First-principles data

RbLiCdS2 (C2/m), (010) slab, 8.4 Å film
functional: DFT (r2SCAN)
surface energy γ: 0.44 J m-2

Sr2GeO4 (Fddd), (010) surface, 10.4 Å film
functional: r²SCAN+D3(BJ)-ATM
surface energy γ: 1.17 J m-2

RuFeIr3, thin film exposing the (001) face, about 10 Å thick (on the ordered crystal's own axes), with Co for the outermost Ir
functional: DFT (PBEsol)
calculated electronic band gap: 0.00 eV

AuInBi (P3m1), (11-20) surface, 7.0 Å film
functional: DFT (PBEsol)
mean nearest-neighbour (NN) spacing: 2.839 angstrom
film thickness measured between the outermost atomic centers: 4.936 angstrom
shortest nearest-neighbor distance: 2.757 angstrom

NiAu2CuSn2 (Immm), (001) slab, 12.7 Å film
functional: DFT (PBEsol)
calculated electronic band gap: 0.00 eV

Mg2HfO4 (C2/m), (100) slab, 10.6 Å film
functional: DFT (PBEsol)
ionization potential: 6.34 eV

ZrS (P4/nmm), (100) slab, 12.5 Å film
functional: r²SCAN+SOC
N(E) within ~0.2 eV of EF: 0.488 states/eV per atom

Ca3Ag4Al7 (P-1), neutral oxygen interstitial defect (O_i), 28-atom cell, from the pure elements
functional: hybrid DFT (HSE06)
remark: doubtful: it includes the strain energy of another functional's geometry
energy of formation: -3.59 eV

Cd2Hg2ZnS5 (Cm), (010) slab, 8.1 Å film
functional: DFT (PBEsol)
electron affinity (EA): 4.52 eV

Sc2Se3 (R-3m), 2D sheet, 1 layer
functional: SevenNet-0+D3(BJ) (machine-learned potential)
energy of cleavage: 0.38 J m-2

Al6PAs5 (C2), (100) surface, 6.0 Å film
functional: r²SCAN+D3(BJ)
electron affinity (EA): 5.01 eV

MnNi2Zn (I4/mmm), (100) slab, 3.7 Å film
functional: DFT (r2SCAN)
magnetic moment per atom: 1.23 Bohr magnetons per atom

Sc5ZrRh4 (P4/mmm), (110) slab, 4.5 Å film
functional: hybrid DFT (HSE06)
remark: doubtful: it includes the strain energy of another functional's geometry
surface energy γ: 1.50 J m-2

HfZr3S8 (R-3m), 2D sheet, 1 layer
functional: HSE12
calculated direct gap Eg,dir: 2.271 eV

ScInN2 (Pmc2_1)
functional: GAM
static relative permittivity: 13.3

BaCaAl4Se4Te4 (C222)
functional: DFT (PBEsol)
maximum phonon frequency at Γ (simulation cell): 395.3 cm-1
directional harmonic mean hole mass ⟨1/mh*⟩⁻¹: 0.604 m₀

Hf4ZrSe10 (C2/m), neutral hafnium vacancy (VHf) (site 2 of 2), 45-atom cell, from the pure elements
functional: MS1
remark: doubtful: it includes the strain energy of another functional's geometry
energy of formation: 6.70 eV

In5NAs4 (I-4), neutral interstitial arsenic (As_i), 30-atom cell, from the pure elements
functional: BEEF-vdW
remark: doubtful: it includes the strain energy of another functional's geometry
energy of formation: 3.21 eV

Tl4SiS4 (Cc)
functional: HSEsol
calculated max. energy gap near EF: 2.377 eV
calculated E_LUMO − E_HOMO: 2.377 eV
experiment: Tl4SiS4 (phase not stated): band gap = 2.2 eV

HfTeHI (R3m)
functional: rVV10
directional harmonic mean hole mass ⟨1/mh*⟩⁻¹: 0.661 m₀

Ba2Bi2NiTe2O12 (R-3)
functional: DFT (PBEsol)
formation enthalpy: -1.62 eV atom⁻¹

NbMoN (P4/nmm), (101) surface, 11.4 Å film
functional: r²SCAN+SOC
N(E) within ~0.2 eV of EF: 0.480 states/eV per atom

Pd2Ge (P31m), Ni substituting for Ge (site 1 of 2), 1 in 9
functional: OFR2
N(E) within ~0.4 eV of EF: 0.456 states/eV per atom
DOS spin polarization near EF: -16.51 %
total spin moment ms of the cell: 1.432 μ_B
largest local magnetic moment (spin contribution): 0.898 μ_B

Cs2HfCl4Br2 (C2/m), (100) slab, 6.4 Å film
functional: hybrid DFT (HSE06)
calculated electronic band gap: 5.01 eV